Simulation summary

* first transition state in the aqueous oxidation of the Si-H bond of SiHF2-H by peracetic acid, 3 further explicit waters, etchant at 1 mol/L, multistep oxidation; at this point: Si-O forms and H transfer: B3LYP-D4/C-PCM d(Si–H) for the bond to the leaving group 1.473 Å, magnitude of the imaginary vibrational frequency 349 cm-1, d(Si–O) of the forming bond 2.046 Å, angle θ between the incipient bond and the bond to the leaving group (LG) 79 deg
* the intermediate in the aqueous oxidation of the Si-H bond of Si(GeH3)(SiH3)(OH)-H (a cluster model of SiGe) by H2O2, 3 further explicit waters, etchant at 1 mol/L, multistep oxidation; at this point: adduct: B3LYP-D4/C-PCM d(Si–H) for the bond to the leaving group 1.545 Å
* gas-phase ligand exchange SiCl4 + SiH2Cl2 → SiHCl3 + SiHCl3: ωB97X-D3(BJ) Si–H internuclear separation for the product's new bond 1.47 Å, MBO(Si–H) for the new bond in the product 0.94, Si–Cl internuclear separation for the product's new bond 2.03 Å, MBO(Si–Cl) for the new bond in the product 1.22, Hirshfeld partial charge on Si in the reaction product 0.35 e
* gaseous SiH2Br2: PBE0-D3(BJ) coordination bond length Si-H, central atom to ligand 1.475 Å, coordination bond length Si-Br, central atom to ligand 2.205 Å, intrinsic atomic orbital charge on the central Si 0.72 e, Q$_{Bader}$ of the central Si 2.69 e
* second transition state in the aqueous oxidation of the Si-H bond of SiH(SiH3)2-H (a cluster model of silicon) by H2O2 with F⁻, 3 further explicit waters, etchant at 1 mol/L, its parts already together, multistep oxidation; at this point: H-O forms, Si-H breaks, O-O breaks and H transfer: B3LYP-D4/C-PCM d(Si–H) for the bond to the leaving group 1.659 Å, magnitude of the imaginary vibrational frequency 729 cm-1
* gas-phase reaction Si(CH3)3(N(CH3)2) + SiH(OSiH3)3 → SiH(CH3)3 + Si(OSiH3)3(N(CH3)2), second reactant: a molecular model of a hydride; surface modeled: silica: ωB97X-D3(BJ) length of the new silicon–hydrogen bond in the first reaction product 1.49 Å, Si–H Mayer bond order in the first product (new bond) 0.94, Hirshfeld charge of Si in the first product 0.36 e, length of the new silicon–nitrogen bond in the second reaction product 1.69 Å, Mayer bond order (MBO) of the newly formed Si–N bond in the second product 1.21, reaction-site Si charge in product 2 (Hirshfeld partitioning) 0.57 e
* intermediate in the aqueous cleavage of the Si-H bond of SiH(SiH3)2-H (a cluster model of silicon) by water (helped by ethylenediamine), 3 further explicit waters, etchant at 1 mol/L, associative path; at this point: adduct: B3LYP-D4/C-PCM d(Si–H) for the bond to the leaving group 1.497 Å, d(Si–O) of the new bond 1.906 Å, angle between the newly formed bond and the leaving-group bond 85 deg
* the first transition state in the aqueous cleavage of the Si-H bond of Si-H at a corner of a ten-atom cage cut from silicon and capped with H, as on a (111) face (a cluster model of silicon) by HF2⁻, 3 further explicit waters, etchant at 1 mol/L, associative path; at this point: Si-F forms and 2 H transfers: B3LYP-D4/C-PCM d(Si–H) for the bond to the leaving group 1.489 Å, magnitude of the imaginary vibrational frequency 152 cm-1, d(Si–F) of the forming bond 2.148 Å, angle θ between the incipient bond and the bond to the leaving group (LG) 82 deg
* reactant complex of the gas-phase oxidative addition Ir(MeCp) + SiH2Cl2 → IrH(SiHCl2)(MeCp), triplet: ωB97X-D3(BJ) interatomic distance R(Si-H) for the bond cleaved during the reaction 1.48 Å, Mayer bond order (MBO) of the Si–H bond cleaved during the reaction 0.90, r(Ir–Si) for the bond made in the reaction 2.54 Å, Mayer bond order of the Ir–Si bond formed in the reaction 0.58, r(Ir–H) for the bond made in the reaction 2.95 Å, Mayer bond order of the Ir–H bond formed in the reaction 0.03
* gaseous SiHFI2⁺, doublet, cation of: fluorodiiodosilane: ωB97X-D3(BJ) Si–H distance 1.461 Å, Si–F distance 1.564 Å, center-to-ligand Si-I separation 2.423 Å, ∠F–Si–H 114 deg, smallest F–Si–I bond angle 112 deg, largest F–Si–I bond angle 113 deg
* transition state of the gas-phase ligand exchange SiH2Cl2 + SiH2Cl2 → SiHCl3 + SiH3Cl, singlet path: ωB97X-D3(BJ) bond-forming Si···H distance 1.63 Å, Mayer bond order of the developing silicon–hydrogen bond 0.42
* gas-phase ligand exchange SiH(N(CH3)2)3 + AlH3 → SiH2(N(CH3)2)2 + AlH2(N(CH3)2): ωB97X-D3(BJ) length of the new silicon–hydrogen bond in the first reaction product 1.49 Å, Si–H Mayer bond order in the first product (new bond) 0.94, Hirshfeld charge of Si in the first product 0.38 e, length of the new aluminum–nitrogen bond in the second reaction product 1.77 Å, Mayer bond order (MBO) of the newly formed Al–N bond in the second product 1.20, Hirshfeld charge at the Al center of the second product 0.49 e
* second transition state in the aqueous cleavage of the Si-H bond of SiH(SiH3)2-H (a cluster model of silicon) by F⁻ with NH4⁺, 3 further explicit waters, etchant at 1 mol/L, its parts already together, associative path; at this point: Si-H breaks and H transfer: B3LYP-D4/C-PCM d(Si–H) for the bond to the leaving group 1.941 Å, magnitude of the imaginary vibrational frequency 434 cm-1
* transition state in the aqueous cleavage of the Si-H bond of SiH(SiH3)2-H (a cluster model of silicon) by water, no further explicit waters, etchant at 1 mol/L, direct path with no adduct; at this point: Si-O forms, Si-H breaks and H transfer: B3LYP-D4/C-PCM d(Si–H) for the bond to the leaving group 1.932 Å, magnitude of the imaginary vibrational frequency 1283 cm-1, d(Si–O) of the forming bond 1.837 Å, angle θ between the incipient bond and the bond to the leaving group (LG) 68 deg
* intermediate in the aqueous cleavage of the Si-H bond of Si(OSiH3)3-H (a cluster model of silicon's native oxide) by F⁻ with NH4⁺, 3 further explicit waters, etchant at 1 mol/L, its parts already together, associative path; at this point: adduct: B3LYP-D4/C-PCM d(Si–H) for the bond to the leaving group 1.476 Å, d(Si–F) of the new bond 1.799 Å, angle between the newly formed bond and the leaving-group bond 87 deg
* TS(Co(CO)$_{2}$(NO) + SiH$_{2}$Cl$_{2}$ → CoH(SiHCl$_{2}$)(CO)$_{2}$(NO), gas-phase oxidative addition), singlet path: ωB97X-D3(BJ) (remark: spin-contaminated) length of the Si-H bond being cleaved 1.57 Å, Mayer bond order for the Si-H bond being cleaved 0.59, bond-forming Co···Si distance 2.45 Å, Mayer bond order of the developing cobalt–silicon bond 0.47, bond-forming Co···H distance 1.62 Å, Mayer bond order of the developing cobalt–hydrogen bond 0.35
* intermediate in the aqueous oxidation of the Si-H bond of Si(OSiH3)2(SiH3)-H (a cluster model of silicon's native oxide) by peracetic acid, 3 further explicit waters, etchant at 1 mol/L, multistep oxidation; at this point: adduct: B3LYP-D4/C-PCM d(Si–H) for the bond to the leaving group 1.487 Å
* SiH$_{3}$N(CH$_{3}$)$_{2}$ + Al(CH$_{3}$)$_{2}$Cl → SiH$_{2}$ClN(CH$_{3}$)$_{2}$ + AlH(CH$_{3}$)$_{2}$ ligand-exchange transition state in the gas phase, singlet path: ωB97X-D3(BJ) length of the Si-H bond being cleaved 1.88 Å, Mayer bond order for the Si-H bond being cleaved 0.33, length of the Al-Cl bond being cleaved 2.33 Å, Mayer bond order for the Al-Cl bond being cleaved 0.54, bond-forming Si···Cl distance 2.25 Å, Mayer bond order of the developing silicon–chlorine bond 0.71
* second transition state in the aqueous oxidation of the Si-H bond of Si(SiH3)(CH3)(OH)-H (a cluster model of silicon with carbon) by H2O2, 3 further explicit waters, etchant at 1 mol/L, multistep oxidation; at this point: H-O forms, Si-H breaks, O-O breaks and H transfer: B3LYP-D4/C-PCM d(Si–H) for the bond to the leaving group 1.574 Å, magnitude of the imaginary vibrational frequency 399 cm-1
* the second transition state in the aqueous oxidation of the Si-H bond of Si(SiH3)(SnH3)(OH)-H (a cluster model of SiGeSn) by peracetic acid, 3 further explicit waters, etchant at 1 mol/L, multistep oxidation; at this point: H-O forms, Si-H breaks, O-O breaks and H transfer: B3LYP-D4/C-PCM d(Si–H) for the bond to the leaving group 1.534 Å, magnitude of the imaginary vibrational frequency 519 cm-1
* TS for gas-phase activation of SiH4 by RhCl(PF3)2 via oxidative addition to form RhH(SiH3)Cl(PF3)2, singlet channel, step 2 out of 2: ωB97X-D3(BJ) interatomic distance R(Si-H) for the bond cleaved during the reaction 2.50 Å, Mayer bond order (MBO) of the Si–H bond cleaved during the reaction 0.08, r(Rh–Si) for the bond made in the reaction 2.30 Å, Mayer bond order of the Rh–Si bond formed in the reaction 0.99, r(Rh–H) for the bond made in the reaction 1.57 Å, Mayer bond order of the Rh–H bond formed in the reaction 0.81
* second transition state in the aqueous cleavage of the Si-H bond of SiH-H on an edge of a ten-atom cage cut from silicon and capped with H, as on a (100) face (a cluster model of silicon) by HF2⁻, 3 further explicit waters, etchant at 1 mol/L, associative path; at this point: Si-H breaks and H transfer: B3LYP-D4/C-PCM d(Si–H) for the bond to the leaving group 1.902 Å, magnitude of the imaginary vibrational frequency 434 cm-1
* intermediate in the aqueous cleavage of the Si-H bond of SiH(GeH3)2-H (a cluster model of SiGe) by HF2⁻, 3 further explicit waters, etchant at 1 mol/L, associative path; at this point: adduct: B3LYP-D4/C-PCM d(Si–H) for the bond to the leaving group 1.486 Å, d(Si–F) of the new bond 1.984 Å, angle between the newly formed bond and the leaving-group bond 85 deg
* first transition state in the aqueous oxidation of the Si-H bond of SiH(GeH3)2-H (a cluster model of SiGe) by HO2⁻, 3 further explicit waters, etchant at 1 mol/L, multistep oxidation; at this point: Si-O forms: B3LYP-D4/C-PCM d(Si–H) for the bond to the leaving group 1.485 Å, magnitude of the imaginary vibrational frequency 84 cm-1, d(Si–O) of the forming bond 2.310 Å, angle θ between the incipient bond and the bond to the leaving group (LG) 80 deg